r²SCAN-D4/SMD//B3LYP-D4 predicts that the splitting of the germanium model compound Ge(GeH$_{3}$)$_{2}$(OH)-GeH$_{3}$ at the Ge-Ge bond by the OH⁻ anion in water (3 further explicit waters, etchant at 1 mol/L, associative path) (remark: this method missed its lab check) has a reactant-complex free energy at 25 °C, referenced to the free reactants of 4.5 kJ mol⁻¹, a Gibbs energy of activation for TS1 measured from the separated reactants (Ge-O formation and H transfer, 25 °C) of 29.1 kJ mol⁻¹, a ΔG of the first intermediate (adduct) vs. separated reactants at 25 °C of 32.0 kJ mol⁻¹, a Gibbs free energy ΔG at 25 °C of the second transition state, in which the Ge–Ge bond breaks, referenced to infinitely separated reactants of 64.8 kJ mol⁻¹, a free energy of intermediate 2, with the bond cleaved and a new group on the centre, relative to the isolated reactants at 25 °C of 52.2 kJ mol⁻¹ and a relative Gibbs energy of the third transition state (hydrogen transfer, 25 °C, separated reactants = 0) of 69.0 kJ mol⁻¹.
r²SCAN-D4/SMD//B3LYP-D4 gives the aqueous cleavage of the Zr-O bond of Zr(OH)2F-OZr(OH)3 (a cluster model of ZrO2) by OH⁻ (3 further explicit waters, etchant at 1 mol/L, hydrolysis) (remark: this method missed its lab check; includes the metal's uptake of water; the metal may hold too few waters; forms with a further bridge, which can be much lower, were left out) a reactant-complex free energy at 25 °C, referenced to the free reactants of -99.2 kJ mol⁻¹, a ΔG(separated reactants → TS) at 25 °C for Zr–O rupture of -52.5 kJ mol⁻¹ and a relative Gibbs energy of the post-reaction complex (25 °C, separated reactants as zero) of -84.1 kJ mol⁻¹.
r²SCAN-D4/SMD//B3LYP-D4 gives Si–O bond cleavage in Si(OH)$_{3}$-OGe(OH)$_{3}$ (a cluster model of SiGe oxide) by aqueous OH⁻ (3 further explicit waters, etchant at 1 mol/L, associative path) (remark: this method missed its lab check) a reactant-complex free energy at 25 °C, referenced to the free reactants of -36.8 kJ mol⁻¹, a Gibbs energy of activation for TS1 measured from the separated reactants (Si-O formation and H transfer, 25 °C) of 11.9 kJ mol⁻¹, a Gibbs free energy of the intermediate (adduct) relative to the separated reactants at 25 °C of -8.7 kJ mol⁻¹, a Gibbs free energy of TS2 (Si–O bond cleavage) relative to the separated reactants at 25 °C of 12.2 kJ mol⁻¹ and a relative Gibbs energy of the post-reaction complex (25 °C, separated reactants as zero) of -30.0 kJ mol⁻¹.
LC-ωPBE-D3(BJ)/SMD//B3LYP-D4 gives the aqueous cleavage of the In-N bond of In(OH)F(H2O)-NHIn(OH)2(H2O) (a cluster model of InN) by water (3 further explicit waters, in pure water, hydrolysis) (remark: this method missed its lab check; includes the metal's uptake of water; the metal may hold too few waters; forms with a further bridge, which can be much lower, were left out) a reactant-complex free energy at 25 °C, referenced to the free reactants of -26.1 kJ mol⁻¹, a ΔG(separated reactants → TS) at 25 °C for In–N rupture of 42.4 kJ mol⁻¹ and a relative Gibbs energy of the post-reaction complex (25 °C, separated reactants as zero) of -43.3 kJ mol⁻¹.
ωB97M-V/C-PCM//B3LYP-D4 gives the aqueous oxidation of the Si-Si bond of SiF2-Si on an edge of a ten-atom cage cut from silicon and capped with H, as on a (100) face (a cluster model of silicon) by H2O2 (3 further explicit waters, etchant at 1 mol/L, multistep oxidation) (remark: this method missed its lab check) a reactant-complex free energy at 25 °C, referenced to the free reactants of 33.2 kJ mol⁻¹, a Gibbs free energy of the intermediate (adduct) relative to the separated reactants at 25 °C of 47.7 kJ mol⁻¹, a Gibbs free energy of TS2 (Si–O formation, Si–Si and O–O cleavage, H transfer) relative to the separated reactants at 25 °C of 67.2 kJ mol⁻¹ and a relative Gibbs energy of the post-reaction complex (25 °C, separated reactants as zero) of -493.5 kJ mol⁻¹.
ωB97M-V/C-PCM//B3LYP-D4 gives Ga–N bond cleavage in [Ga(OH)$_{3}$–NH$_{2}$]⁻ (a cluster model of GaN in alkaline solution) by aqueous HF$_{2}$⁻ (3 further explicit waters, etchant at 1 mol/L, a path on which the metal first binds the new group) (remark: this method missed its lab check; continuum solvation is poor at so high a charge; includes the metal's uptake of water; the metal may hold too few waters) a reactant-complex free energy at 25 °C, referenced to the free reactants of -22.0 kJ mol⁻¹, a first transition-state free energy referenced to the reactants at infinite separation (gallium–fluorine bond formation, 25 °C) of -11.7 kJ mol⁻¹, a free energy at 25 °C of the intermediate with the bond unbroken and a new non-aqua ligand on the metal centre, relative to the isolated reactants of -39.7 kJ mol⁻¹, a Gibbs free energy of TS2 (Ga–N bond cleavage) relative to the separated reactants at 25 °C of -28.7 kJ mol⁻¹ and a relative Gibbs energy of the post-reaction complex (25 °C, separated reactants as zero) of -37.2 kJ mol⁻¹.
ωB97M-V/C-PCM//B3LYP-D4 gives the oxidation of the SiGe model compound GeH$_{2}$(SiH$_{3}$)–H at the Ge–H bond with HO$_{2}$⁻ in aqueous solution (3 further explicit waters, etchant at 1 mol/L, one-step oxidation) (remark: this method missed its lab check) a reactant-complex free energy at 25 °C, referenced to the free reactants of 37.2 kJ mol⁻¹ and a relative Gibbs energy of the post-reaction complex (25 °C, separated reactants as zero) of -332.7 kJ mol⁻¹.
LC-ωPBE-D3(BJ)/SMD//B3LYP-D4 gives the aqueous cleavage of the Si-N bond of Si(OH)3-NHSiH3 (a cluster model of silicon nitride) by acetic acid (3 further explicit waters, etchant at 1 mol/L, associative path) (remark: this method missed its lab check) a reactant-complex free energy at 25 °C, referenced to the free reactants of 19.4 kJ mol⁻¹, a first transition-state free energy referenced to the reactants at infinite separation (silicon–oxygen bond formation, 25 °C) of 51.5 kJ mol⁻¹, a Gibbs free energy of the intermediate (adduct) relative to the separated reactants at 25 °C of 19.4 kJ mol⁻¹, a Gibbs free energy of TS2 (Si–N bond cleavage) relative to the separated reactants at 25 °C of 40.0 kJ mol⁻¹ and a relative Gibbs energy of the post-reaction complex (25 °C, separated reactants as zero) of 6.0 kJ mol⁻¹.
PBE0-D3(BJ)/SMD//B3LYP-D4 predicts that the hydrolytic scission of the Si–O linkage of Si(NH$_{2}$)$_{3}$-OSiH$_{3}$, a molecular model of silicon oxynitride, facilitated by H$_{3}$PO$_{4}$ in aqueous medium (3 further explicit waters, etchant at 1 mol/L, associative path) (remark: this method missed its lab check) has a reactant-complex free energy at 25 °C, referenced to the free reactants of -20.4 kJ mol⁻¹, a first transition-state free energy referenced to the reactants at infinite separation (silicon–oxygen bond formation, 25 °C) of 9.7 kJ mol⁻¹, a ΔG of the first intermediate (adduct) vs. separated reactants at 25 °C of -8.7 kJ mol⁻¹, a ΔG‡(TS2, H transfer) measured from the separated reactants at 25 °C of -7.4 kJ mol⁻¹, a free energy of intermediate 2 (an adduct) with respect to the isolated reactants at 25 °C of -7.3 kJ mol⁻¹ and a G$_{rel}$ of the 3rd intermediate (adduct, T = 25 °C, zero at isolated reactants) of -67.4 kJ mol⁻¹.
ωB97M-V/C-PCM//B3LYP-D4 gives Ge-O bond breaking by HF$_{2}$⁻(aq) in GeO$_{2}$ modeled as a Ge(OH)$_{3}$-OGe(OH)$_{3}$ cluster (3 further explicit waters, etchant at 1 mol/L, associative path) (remark: this method missed its lab check) a reactant-complex free energy at 25 °C, referenced to the free reactants of -5.1 kJ mol⁻¹, a first transition-state free energy referenced to the reactants at infinite separation (germanium–fluorine bond formation, 25 °C) of 3.4 kJ mol⁻¹, a ΔG of the first intermediate (adduct) vs. separated reactants at 25 °C of 1.9 kJ mol⁻¹, a ΔG‡(TS2, H transfer) measured from the separated reactants at 25 °C of 3.4 kJ mol⁻¹, a free energy of intermediate 2 (an adduct) with respect to the isolated reactants at 25 °C of 2.4 kJ mol⁻¹ and a TS3 free energy vs. free reactants (Ge-O bond rupture, 25 °C) of 11.9 kJ mol⁻¹.
r²SCAN-D4/SMD//B3LYP-D4 gives acid-assisted (H$_{3}$O⁺) Si–N bond breaking by H2O at Si(OH)$_{2}$-NH in the Si3N4 model ring Si(OH)$_{2}$NH(SiH$_{2}$NH) in aqueous medium (3 further explicit waters, etchant at 1 mol/L, associative path) (remark: this method missed its lab check) a reactant-complex free energy at 25 °C, referenced to the free reactants of -3.2 kJ mol⁻¹, a first transition-state free energy referenced to the reactants at infinite separation (silicon–oxygen bond formation, 25 °C) of 8.0 kJ mol⁻¹, a ΔG of the first intermediate (adduct) vs. separated reactants at 25 °C of -34.3 kJ mol⁻¹, a free energy of intermediate 2 (an adduct) with respect to the isolated reactants at 25 °C of -31.9 kJ mol⁻¹ and a relative Gibbs energy of the post-reaction complex (25 °C, separated reactants as zero) of -114.8 kJ mol⁻¹.
ωB97M-V/C-PCM//B3LYP-D4 gives the aqueous cleavage of the Si-Si bond of Si(AsH2)(SiH3)(OH)-SiH3 (a cluster model of silicon with arsenic) by HF (3 further explicit waters, etchant at 1 mol/L, associative path) (remark: this method missed its lab check) a reactant-complex free energy at 25 °C, referenced to the free reactants of 21.7 kJ mol⁻¹, a free energy of TS1 with respect to the isolated reactants at 25 °C (Si–F formation with 2 H transfers) of 63.7 kJ mol⁻¹, a Gibbs free energy of the intermediate (adduct) relative to the separated reactants at 25 °C of 52.5 kJ mol⁻¹, a Gibbs free energy of TS2 (Si–Si cleavage with 2 H transfers) relative to the separated reactants at 25 °C of 107.6 kJ mol⁻¹ and a relative Gibbs energy of the post-reaction complex (25 °C, separated reactants as zero) of -89.0 kJ mol⁻¹.
r²SCAN-D4/SMD//B3LYP-D4 gives acid hydrolysis of the Ga–O bond in the Ga$_{2}$O$_{3}$ cluster model Ga(OH)F(H$_{2}$O)-OGa(OH)$_{2}$(H$_{2}$O) by aqueous H$_{3}$O⁺ (3 further explicit waters, etchant at 1 mol/L, hydrolysis) (remark: this method missed its lab check; includes the metal's uptake of water; the metal may hold too few waters; forms with a further bridge, which can be much lower, were left out) a reactant-complex free energy at 25 °C, referenced to the free reactants of -22.9 kJ mol⁻¹, a ΔG(separated reactants → TS) at 25 °C for Ga–O rupture of 16.1 kJ mol⁻¹ and a relative Gibbs energy of the post-reaction complex (25 °C, separated reactants as zero) of -11.9 kJ mol⁻¹.
r²SCAN-D4/SMD//B3LYP-D4 gives the aqueous cleavage of the Si-O bond of Si(OH)3-OHf(OH)3 (a cluster model of a silicate of Hf) by HF2⁻ (3 further explicit waters, etchant at 1 mol/L, associative path) (remark: this method missed its lab check; includes the metal's uptake of water; the metal may hold too few waters; forms with a further bridge, which can be much lower, were left out) a reactant-complex free energy at 25 °C, referenced to the free reactants of -63.7 kJ mol⁻¹, a Gibbs energy of activation for TS1 measured from the separated reactants (Si-F formation and H transfer, 25 °C) of -4.3 kJ mol⁻¹, a Gibbs free energy of the intermediate (adduct) relative to the separated reactants at 25 °C of -38.3 kJ mol⁻¹, a Gibbs free energy of TS2 (Si–O bond cleavage) relative to the separated reactants at 25 °C of -31.9 kJ mol⁻¹ and a relative Gibbs energy of the post-reaction complex (25 °C, separated reactants as zero) of -76.4 kJ mol⁻¹.
ωB97M-V/SMD//B3LYP-D4 predicts that Si-N bond scission by aqueous H$_{3}$PO$_{4}$ in SiF$_{3}$-N(SiH$_{3}$)$_{2}$ (a model cluster for Si3N4) (3 further explicit waters, etchant at 1 mol/L, associative path) (remark: this method missed its lab check) has a reactant-complex free energy at 25 °C, referenced to the free reactants of 27.4 kJ mol⁻¹, a first transition-state free energy referenced to the reactants at infinite separation (silicon–oxygen bond formation, 25 °C) of 28.3 kJ mol⁻¹, a ΔG of the first intermediate (adduct) vs. separated reactants at 25 °C of 12.0 kJ mol⁻¹, a ΔG‡(TS2, H transfer) measured from the separated reactants at 25 °C of 44.0 kJ mol⁻¹, a free energy of intermediate 2 (an adduct) with respect to the isolated reactants at 25 °C of 14.5 kJ mol⁻¹ and a TS3 free energy vs. free reactants (Si-N bond rupture, 25 °C) of 28.6 kJ mol⁻¹.
ωB97M-V/C-PCM//B3LYP-D4 predicts that Si-N bond scission by aqueous H$_{3}$PO$_{4}$ in Si(OH)$_{2}$F-NHSiH$_{3}$ (a model cluster for Si3N4) (3 further explicit waters, etchant at 1 mol/L, associative path) (remark: this method missed its lab check) has a reactant-complex free energy at 25 °C, referenced to the free reactants of 16.3 kJ mol⁻¹, a first transition-state free energy referenced to the reactants at infinite separation (silicon–oxygen bond formation, 25 °C) of 30.8 kJ mol⁻¹, a ΔG of the first intermediate (adduct) vs. separated reactants at 25 °C of 13.4 kJ mol⁻¹, a ΔG‡(TS2, H transfer) measured from the separated reactants at 25 °C of 34.2 kJ mol⁻¹, a free energy of intermediate 2 (an adduct) with respect to the isolated reactants at 25 °C of -1.6 kJ mol⁻¹ and a TS3 free energy vs. free reactants (Si-N bond rupture, 25 °C) of 19.2 kJ mol⁻¹.